Calculated properties

When Nb<sub>2</sub>WB<sub>6</sub> (space group R-3m) is calculated with RPA@r2SCAN (remark: doubtful: the cell and its end members may not have kept one structure), the alloy formation enthalpy from the P6/mmm parent compounds NbB<sub>2</sub> and WB<sub>2</sub> is -1.854 meV/atom.
When Zr<sub>2</sub>GeC (space group R3m) is calculated with DFT-r2SCAN, the density is 6.682 g/cc, the mean nearest-neighbour (NN) spacing is 2.450 Å, the cell parameter a is 3.319 Å, the cell length c is 20.87 Å and the Zr-site bond length averaged over the 3 nearest neighbours is 2.305 Å.
We ran DFT (LDA) on ordered SrPb<sub>2</sub>Te<sub>2.5</sub>S<sub>0.5</sub> (space group C2/m) and found that its direction-averaged hole mass m<sub>h</sub> (harmonic mean) is 0.174 m0.
We ran DFT-HSE06 on HfTiN<sub>2</sub>O (space group I4mm) and found that its theoretical band gap is 2.14 eV.
In experiments on Ga0.5Al0.5As (alloy, F-43m), the thermal conductivity is 11 W/(m K) (alloy). When ordered Ga<sub>0.5</sub>Al<sub>0.5</sub>As (space group Pmc2<sub>1</sub>) is calculated with DFT-r2SCAN, the lowest ω<sub>opt</sub>(Γ) (< 0 if imaginary) is 62.07 cm⁻¹, the average lattice thermal conductivity at 300 K is 37.67 W m-1 K-1 and the average lattice thermal conductivity of the isotopically pure crystal at 300 K is 38.29 W m-1 K-1.
When Au3Sn6BiSb2 (space group C2/m) (-0.75% uniaxial strain along [001]) is calculated with PET-OMat-S (machine-learned potential) (remark: without LO-TO splitting), the maximum zone-center phonon frequency (no LO-TO splitting) is 119 cm⁻¹.
We ran PET-OMat-S (machine-learned potential) on BaCaPd (space group P21/m) (on the lattice of BaCaNi) (remark: without LO-TO splitting) and found that its maximum zone-center phonon frequency (no LO-TO splitting) is 185 cm⁻¹.
We ran DFT-r2SCAN on NiCuZnAl (space group P4mm) and found that its phonon-limited basal-plane resistivity at 300 K is 5.774 μΩ-cm, its phonon-induced electrical resistivity in the c direction at 300 K is 6.251 μΩ-cm, its electron-phonon coupling constant λ is 0.285 and its electron mean free path at 300 K is 15.54 nm.
When Sr2P2O7 (space group C2/m) is calculated with r2SCAN+D3(BJ), the lowest ω<sub>opt</sub>(Γ) (< 0 if imaginary) is 39.92 cm⁻¹, the mean electronic dielectric constant ε<sub>∞</sub> is 2.577 and the zero-frequency electronic refractive index (directional average) is 1.605.
When wolframite InTaO<sub>4</sub> (space group P2/c) (strained +4.5% in shear between [100] and [010]) is calculated with MS0, the strain energy is 5.246 meV/atom and the τ<sub>shear</sub> is 3.091 GPa.
We ran PBEsol+D3(BJ) on GaAl<sub>2</sub>BN<sub>4</sub> (space group I-42m) and found that its volume is 9.3 Å^3/atom.
We ran DFT-PBEsol on RbCu2VS4 (space group Ama2) (+2.25% shear strain between [100] and [010]) and found that its strain energy is 0.165 meV/atom and its τ<sub>shear</sub> is 0.108 GPa.
When Ti<sub>6</sub>Cd<sub>2</sub>Cu (space group Fmmm) is calculated with MACE-MPA-0 (machine-learned potential), the E<sub>form</sub> is -0.05 eV atom⁻¹.
When Y3PdZn3Si2 (space group P-62m) is calculated with vdW-DF-cx (remark: doubtful: it includes the strain energy of another functional's geometry), the E<sub>form</sub> is -0.74 eV atom⁻¹.
When SnSi2O6 (space group C2) is calculated with DFT-PBEsol, the E<sub>form</sub> is -2.37 eV atom⁻¹.
We ran DFT-r2SCAN on Mg<sub>2</sub>GeO<sub>4</sub> (space group Imma) (remark: doubtful) and found that its direction-averaged hole mass m<sub>h</sub> (harmonic mean) is 3.235 m0.